Calculated properties

## Mn2Cu2N [P4/mmm]
MS1 results
remark: doubtful: it includes the strain energy of another functional's geometry
Cu4N–Mn4N mixing energy (Pm-3m endmembers as reference): 0.639 meV atom⁻¹